Calculated properties

Q: What does r²SCAN give for LuZn<sub>3</sub> (Pnma, #62)?
A: The interband imaginary permittivity ε″ at 0.5 eV is 66, the interband imaginary permittivity ε″ at 0.75 eV is 40, the interband imaginary permittivity ε″ at 1 eV is 40, the interband imaginary permittivity ε″ at 1.25 eV is 33, the interband imaginary permittivity ε″ at 1.5 eV is 30 and the interband imaginary permittivity ε″ at 2 eV is 20.

Task: estimate the HSE06 result for A-site-ordered perovskite SrCu<sub>3</sub>Fe<sub>4</sub>O<sub>12</sub>.
Answer: computed bandgap 0.00 eV

Task: estimate the r²SCAN result for Hf<sub>5</sub>CoRu<sub>4</sub> (P4/mmm, #123).
Answer: single-crystal elastic constant C11 377 GPa, single-crystal elastic constant C12 104 GPa, single-crystal elastic constant C13 115 GPa, single-crystal elastic constant C33 328 GPa, single-crystal elastic constant C44 86.3 GPa and single-crystal elastic constant C66 84.3 GPa

Task: estimate the r²SCAN+U result for MnPt<sub>3</sub>O<sub>6</sub> (Cmmm, #65).
Answer: Mn-site V<sub>zz</sub> 5.22 ×10²¹ V/m², η<sub>Q</sub>(Mn) 0.71, magnitude of C<sub>Q</sub>(Mn) 41.7 MHz and Mn NQR frequency ν<sub>NQR</sub> (highest line) 11.6 MHz

Task: estimate the r²SCAN result for YAgSn<sub>2</sub>S<sub>4</sub> (P2/m, #10).
Answer: bulk-to-shear modulus ratio 2.44, speed of sound (longitudinal) 4.51 km/s, shear sound velocity 2.32 km/s, average sound speed v<sub>avg</sub> 2.60 km/s, Debye temperature 272 K and minimal lattice thermal conductivity (k<sub>min</sub>) 0.63 W/(m·K)

Task: estimate the r²SCAN result for Y<sub>2</sub>PdPt (P2<sub>1</sub>/m, #11).
Answer: Y 4d electron count per atom (filled states) 1.9, occupied Y 4d band centre relative to E<sub>F</sub> -2.49 eV, Pd 4d electron count per atom (filled states) 9.3, occupied Pd 4d band centre relative to E<sub>F</sub> -3.32 eV, Pt 5d electron count per atom (filled states) 9.0 and occupied Pt 5d band centre relative to E<sub>F</sub> -3.52 eV

Task: estimate the r²SCAN with spin–orbit coupling result for RbKTe<sub>2</sub> (P-62m, #189).
Answer: SOC-corrected r2SCAN band gap 0.47 eV

Q: What does r²SCAN give for NbMn2 (P63/mmc)?
A: The single-crystal elastic constant C11 is 243 GPa, the single-crystal elastic constant C12 is 25.7 GPa, the single-crystal elastic constant C13 is 54.0 GPa, the single-crystal elastic constant C33 is 258 GPa and the single-crystal elastic constant C44 is 94.0 GPa.

Q: What does r²SCAN+U give for Ca<sub>2</sub>Cr<sub>2</sub>O<sub>7</sub> (P-1, #2)?
A: The minimum Cr–O interatomic distance is 1.62 Å and the minimum Ca–O interatomic distance is 2.27 Å.

Task: estimate the r²SCAN result for K<sub>2</sub>Sc<sub>2</sub>SnSe<sub>6</sub> (C2/m, #12).
Answer: non-SOC r2SCAN band gap 0.96 eV

Task: estimate the r²SCAN result for Y<sub>2</sub>ScZn (Imm2, #44).
Answer: E<sub>f</sub> -0.17 eV per atom

Q: What does r²SCAN give for BaCu<sub>2</sub>Si (Cmcm, #63)?
A: The optical dielectric constant (real part, 633 nm) is 0.74 and the imaginary permittivity ε″ at 633 nm is 9.9.